| Formula | Case | Functional | Remark | Bader charge of reacting As (TS) [e] | Bader charge of reacting Ga (TS) [e] | Bader charge of reacting In (TS) [e] | Bader charge of reacting C (TS) [e] |
|---|---|---|---|---|---|---|---|
| otherwise uncovered (110) surface of GaAs | reaction In(CH3)2* → InCH3* + CH3* (decomposition of an adsorbed fragment; the group's CH3 moves to a surface Ga atom that is three or more bonds from its site, and its In atom bonds to a surface As atom that is two bonds from its site) at two bonded surface atoms (Ga-CH3 and As-In(CH3)2), in-plane supercell area 1.35 nm² | r2SCAN+rVV10 | the saddle covers only part of the step; the surface rearranged as it relaxed | -0.83 | 0.83 | 1.10 | -0.54 |